{"compound": "Al₂In₆N₅P₃", "space_group": "P1, no. 1", "method": "HSE06", "electronic DOS in a window of about ±0.4 eV centered on the Fermi energy [states/eV per atom]": 0.022}